r2SCAN+rVV10 predicts that the ligand transfer F* + B(CH3)3 → CH3* + BF(CH3)2, which hands CH3 to a top Li atom (originally bonded to 5 F) on LiF surface with (100) orientation (1.18 nm² supercell) (remark: the ligand ends on another atom) has a C-Li distance in the product between the atoms that were meant to bond of 4.58 Å.